First-principles data

Calculations on orthorhombic TiTe (Pnma) with DFT-r2SCAN yield a ρ of 6.753 g cm⁻³, an average nearest-neighbor distance of 2.703 Å, a cell length a of 6.797 Å, a b of 3.780 Å, a c of 6.717 Å and an average Te-site bond length (6 nearest neighbors) of 2.837 Å.
With DFT-r2SCAN, we obtain for tetragonal Cs2Ca2AsBi (P4mm) a ρ of 4.211 g cm⁻³, an average nearest-neighbor distance of 3.342 Å, a cell length a of 5.346 Å, a c of 8.692 Å and an average Bi-site bond length (4 nearest neighbors) of 3.210 Å.